With optPBE-vdW, we obtain for Co3 La1 Rh2 (Cmmm) a net magnetic moment μ of 0.8 Bohr magnetons per atom. Calculations on the (110) surface of CoNi5Cu4 (P4/mmm) (5.2 Å film) with DFT-PBEsol (remark: doubtful) yield a net magnetic moment μ of 0.4 Bohr magnetons per atom. With DFT-r2SCAN, we obtain for a (110) film of FeCoZn (about 10 Å thick, with Ni for the outermost Co) a net magnetic moment μ of 1.3 Bohr magnetons per atom. Calculations on Gd2 Mg3 Ni2 (Cmmm) with DFT-HSE06 yield a net magnetic moment μ of 2.1 Bohr magnetons per atom. Calculations on a (110) slab of Co3 Pt5 (P4/mmm) (3.8 Å slab) with DFT-r2SCAN yield a net magnetic moment μ of 1.1 Bohr magnetons per atom. With DFT-HSE06, we obtain for Co4 Ni1 (Immm) (remark: doubtful: the cells may be in different spin or electronic states, so their differences needn't come from the stated change) a net magnetic moment μ of 1.7 Bohr magnetons per atom. Calculations on a (001) slab of Ca3 Cr1 N3 (Cmcm) (12.5 Å slab) with r²SCAN+rVV10 (remark: doubtful: the cells may be in different spin or electronic states, so their differences needn't come from the stated change) yield a net magnetic moment μ of 0.0 Bohr magnetons per atom. In experiments on Co1 Ni3 (Fm-3m), the saturation moment per atom is 0.9 μB (extrapolated to 0 K and infinite field, magnetic induction). Calculations on Co1 Ni3 (P4/mmm) with DFT-r2SCAN yield a net magnetic moment μ of 1.0 Bohr magnetons per atom.